Computed values

When SrPtAl (Pnma) is calculated with DFT (r2SCAN), the net magnetization is 0.0 μ_B/atom. We ran DFT (r2SCAN) on Mo2TcC3 (P-62m) and found that its net magnetization is 0.0 μ_B/atom.